decomposition of surface-bound SiH2F to surface-bound SiH2 and fluorine adatom on Ir(211) by harmonic transition-state theory on r2SCAN+rVV10//rev-vdW-DF2 (remark: the same calculation in rev-vdW-DF2 missed its lab check on barriers; a pose with a barely broken bond is lower) => log10 of the forward rate constant in s⁻¹ at 200 °C 3.7, log10 of the forward rate constant in s⁻¹ at 300 °C 5.2, log10 of the forward rate constant in s⁻¹ at 400 °C 6.3